Sn2SeI2 (space group R-3m)
functional: r²SCAN+rVV10
hole mass (in the ab plane): 0.22 m_e
hole mass (along c): 0.43 m_e

Rb2Y2NpO6 (space group C2/m)
functional: r²SCAN
electron mass (along b): 5.9 m_e
electron mass (at 11° from a): 10 m_e
electron mass (at 11° from the normal to the ab plane): 32 m_e

Cu4Pd2La3 (space group C2/m)
functional: r²SCAN
plasma frequency: 4.03 eV
rms Fermi velocity: 4.39 ×10⁵ m/s
resistivity times mean free path: 14.5 ×10⁻¹⁶ Ω m²
lowest plasma frequency: 3.41 eV
highest plasma frequency: 4.35 eV
resistivity times mean free path along best axis: 12.5 ×10⁻¹⁶ Ω m²

In5PtPdCa (space group Imm2)
functional: r²SCAN
unscreened plasma energy of free electrons: 4.82 eV
least unscreened plasma energy over polarisations: 4.50 eV
lowest plasmon: 12.17 eV
plasmonic quality −ε1/ε2 at 633 nm: 0.57
sunlight absorbed by an opaque piece: 34 %
daylight through a 10 nm film: 22 %

InAgGe2O6 (space group C2/c)
functional: r²SCAN
elastic constant (C11): 170 GPa
elastic constant (C12): 72.7 GPa
elastic constant (C13): 87.4 GPa
elastic constant (C22): 125 GPa
elastic constant (C23): 85.8 GPa
elastic constant (C33): 188 GPa

CePbTl2S4 (space group P2/m)
functional: r²SCAN+rVV10 shifted to the HSE06 gap
theoretical onset above band gap: 0.43 eV
onset of direct absorption at 10 per μm: 2.59 eV
direct absorption at 589 nm: 9.8 per μm
efficiency of an ideal solar cell 0.5 μm thick by direct absorption: 19.8 %

α-ZrBaF6
functional: r²SCAN
r2SCAN gap without the coupling: 7.26 eV

ScBiSe (space group P4/nmm)
functional: r²SCAN+rVV10
reflectance (450 nm): 35 %
reflectance (550 nm): 44 %
reflectance (633 nm): 50 %
reflectance (650 nm): 53 %

CuRh2V (space group P4/mmm)
functional: r²SCAN
states at the Fermi level per eV per atom of its element (V 3d): 1.02
states at the Fermi level per eV per atom of its element (Rh 4d): 0.36
states at the Fermi level per eV per atom of its element (Cu 3d): 0.12

Ga2La4N (space group C2/m)
functional: r²SCAN
elastic constant (C44): 31.1 GPa
elastic constant (C55): 36.8 GPa
elastic constant (C66): 31.0 GPa
elastic constant (C15): 3.7 GPa
elastic constant (C25): -0.8 GPa
elastic constant (C35): 5.4 GPa

MnBi3K3Se8 (space group R-3m)
functional: r²SCAN+rVV10
formation energy: -0.81 eV/atom

Mg30CdZnO32 (space group P4/mmm)
functional: r²SCAN
bulk modulus: 167 GPa

Ti8C4ON3 (space group R-3m)
functional: r²SCAN
permittivity at 633 nm (ε1): 0.49
permittivity at 633 nm (ε2): 6.1

A-site-ordered perovskite Ru4Cu3CaO12
functional: r²SCAN
mean Bader basin volume (Ca): 11.0 Å³
mean Bader basin volume (Cu): 9.3 Å³
mean Bader basin volume (Ru): 10.6 Å³
mean Bader basin volume (O): 10.2 Å³

Sn3PdRh4Sr2 (space group P-4m2)
functional: r²SCAN
volume: 21.4 Å³/atom

CrSc2K3Se6 (space group C2/m)
functional: r²SCAN+rVV10
electrons per atom (filled shells, K 3p): 6.0
band centre from the valence band top (filled shells, K 3p): -13.79 eV
electrons per atom (filled shells, Sc 3d): 1.6
electrons per atom (filled shells, Cr 3d): 4.7
band centre from the valence band top (filled shells, Cr 3d): -1.95 eV
electrons per atom (filled shells, Se 4p): 4.9

Y2MoO6 (space group C2/c)
functional: r²SCAN
shear modulus: 57.2 GPa
Young's modulus: 149 GPa
Poisson ratio: 0.30
density: 5.35 g/cm³
hydrostatic bulk modulus: 124 GPa
universal anisotropy index: 0.49

HgLiRbF6 (space group P312)
functional: r²SCAN
energy above hull: 35 meV/atom
cohesive energy: 2.87 eV/atom
density: 4.32 g/cm³
formation energy with spin-orbit coupling: -1.984 eV/atom

Sc2Cu6Zn (space group P-3m1)
functional: r²SCAN
mean interband ε2 from 800 to 2500 nm: 48

Cs4PoSe (space group P4/mmm)
functional: r²SCAN + SOC
valence spin splitting: 0.00 meV
valence spin splitting coefficient α: 0.00 eV Å
conduction spin splitting: 0.00 meV
conduction spin splitting coefficient α: 0.00 eV Å

Al2CuIr2MnV2 (space group P-4m2)
functional: r²SCAN
resistivity times mean free path along worst axis: 34.0 ×10⁻¹⁶ Ω m²

orthorhombic CrPrO3
functional: r²SCAN+U shifted to the HSE06 gap
refractive index at long wavelengths: 2.15
electronic permittivity: 4.63
refractive index at 589 nm: 2.20
birefringence at long wavelengths: 0.026
birefringence at 589 nm: 0.027
Abbe number: 36

Ba2Mg6Zn (space group C2/m)
functional: r²SCAN
elastic constant (C46): 1.8 GPa

Ag5Pd2Ca4 (space group P2/m)
functional: r²SCAN
electrons per atom (filled shells, Pd 4d): 9.7
band centre from the Fermi level (filled shells, Pd 4d): -2.84 eV
electrons per atom (filled shells, Ag 4d): 9.9
band centre from the Fermi level (filled shells, Ag 4d): -4.94 eV

Sn4GaCa2 (space group I4/mmm)
functional: r²SCAN
reflectance (450 nm): 70 %
reflectance (550 nm): 75 %
reflectance (633 nm): 78 %
reflectance (650 nm): 78 %

Am6YO12 (space group R-3)
functional: r²SCAN
nearest neighbours (Am–O): 2.25 Å
nearest neighbours (Y–O): 2.25 Å

Al2Ni2Mg (space group P4/mbm)
functional: r²SCAN
plasma frequency: 4.91 eV
rms Fermi velocity: 6.26 ×10⁵ m/s
resistivity times mean free path: 13.7 ×10⁻¹⁶ Ω m²
lowest plasma frequency: 4.87 eV
highest plasma frequency: 4.99 eV
resistivity times mean free path along best axis: 11.6 ×10⁻¹⁶ Ω m²

InCoF5 (space group C2/c)
functional: r²SCAN+U
hole mass (at 6° from the normal to the bc plane): 45 m_e

In3Ag2Y2 (space group C2/m)
functional: r²SCAN
remark: metallic, and in good metals electrons carry most of the heat
bulk over shear modulus: 2.11
longitudinal sound speed: 4.04 km/s
transverse sound speed: 2.18 km/s
mean sound speed: 2.43 km/s
Debye temperature: 253 K
minimum lattice thermal conductivity: 0.57 W/(m K)

Co2Ru2Ir5 (space group P-1), 193Ir Mössbauer spectrum
functional: r²SCAN
mean isomer shift against Ir metal: 0.64 mm/s

Zr2AmAcO7 (space group Imma)
functional: r²SCAN
magnetic moment: 0.55 μB/atom

La2RhZn7 (space group P-4m2)
functional: r²SCAN
states at the Fermi level per eV per atom of its element (La 5d): 1.20
states at the Fermi level per eV per atom of its element (La 4f): 0.11
states at the Fermi level per eV per atom of its element (Rh 4d): 0.60
states at the Fermi level per eV per atom of its element (Zn 3d): 0.011